DFT results

PdAuAg6 in P-6m2 by DFT-HSE06 → electronic DOS in a window of about ±0.4 eV centered on the Fermi energy 0.236 states/eV per atom
ordered Zr0.5Ti0.5TaSi4 in Amm2, neutral silicon on the tantalum site (Si_{Ta}), 36-atom simulation cell, with respect to the elemental phases by DFT-PBEsol (remark: doubtful: it relaxed to a cell whose proportions differ from the given one's by over 8%) → energy of formation 2.6 eV
TiAu8 in I4/mmm, neutral gold vacancy defect (Vac_{Au}) (next to 10 Au and 2 Ti), periodic cell with 27 atoms by SOGGA11 → electronic DOS in a window of about ±0.4 eV centered on the Fermi energy 0.705 states/eV per atom
FeCo3 in I4/mmm, neutral oxygen interstitial defect (O_{i}), periodic cell with 32 atoms by DFT-PBEsol → maximum host-atom displacement 0.128 Å
ZnGa8Al2 in P4/mmm by DFT-HSE06 → electronic DOS in a window of about ±0.4 eV centered on the Fermi energy 0.332 states/eV per atom
(11-20)-oriented ordered In0.75Ga0.25P0.25As0.75 surface in P3m1, 6.3-Å-thick slab by HISS → E_vac − E_VBM 5.9 eV
RhIn5 in Pmma by DFT-r2SCAN → lattice constant a 8.891 Å, lattice constant b 4.124 Å, unit-cell parameter c 7.419 Å
Ba2ThAg2Se5 in C2/m by DFT-PBEsol → calculated smallest direct gap 1.215 eV
Zr3CuAl3Ge2 in P-62m, neutral aluminum on the germanium site (Al_{Ge}), 27-atom simulation cell, with respect to the elemental phases by TM (remark: doubtful: it includes the strain energy of another functional's geometry) → energy of formation 0.8 eV
Heusler LiNi2Ge in Fm-3m, neutral nickel on the germanium site (Ni_{Ge}), periodic cell with 32 atoms by DFT-r2SCAN → electronic DOS in a window of about ±0.4 eV centered on the Fermi energy 0.642 states/eV per atom
ordered In0.25Al0.75P0.5Sb0.5 in Cmm2 by DFT-PBEsol → ΔH_f -0.2 eV per atom
Cd3Zn2SeTe4 in I-4m2 by MACE-MPA-0 (machine-learned potential) → volume 32 Å³ per atom
Co2B in I4/mcm, (100) surface, 4.9 Å film by DFT-r2SCAN → net spin moment 0.9 μB/atom
Cs2LaAgI6, film, in (10-10) orientation,, around 7 angstroms thick, outermost iodine swapped out for bromine by DFT-PBEsol → E_vac − E_VBM 5.2 eV
Mg3Se2Te in Cc by PET-OMat-S (machine-learned potential) → minimum optical phonon frequency ω_min at the Γ point (imaginary modes negative) 44.36 cm-1
Cd2ZnSSe2 in P3m1, neutral cadmium vacancy defect (Vac_{Cd}) (site 2 of 4), 36-atom simulation cell, with respect to the elemental phases by PET-OMat-S (machine-learned potential) → energy of formation 3.5 eV
(10-10)-oriented Y3Pt2AuZn3 surface in P-62m, 6.3-Å-thick slab by MACE-MPA-0 (machine-learned potential) → surface energy per unit area 1.3 J/m2
ordered Mg0.25Cd0.75Te0.75Se0.25 in R3m by DFT-HSE06 → volume 33 Å³ per atom
Y8GaGe3Te4 in R-3m, Si substituting for Ge, 1 in 6 by DFT-PBEsol → electronic DOS in a window of about ±0.4 eV centered on the Fermi energy 0.436 states/eV per atom
Cs3Rb2I5 in C2/m by DFT-PBEsol (remark: without LO-TO splitting) → top zone-centre optical mode 74 cm-1
HfZrSnS6 in R3, sheet, 1 layer by rVV10 → calculated smallest direct gap 1.115 eV
HfTiSnS6 in P3m1, neutral S vacancy (site 1 of 6), 36-atom cell, from the pure elements by r2SCAN+D3(BJ) → energy of formation 2.4 eV
delafossite AgInO2 in R-3m, hafnium-on-silver substitution (Hf_{Ag}), site fraction 1/7 by DFT-PBEsol → calculated gap between the highest occupied and lowest unoccupied levels 0.000 eV
(11-20)-oriented ilmenite-type ZnSnO3 surface in R-3, 8.0-Å-thick slab by DFT-HSE06 → E_vac − E_CBM 4.9 eV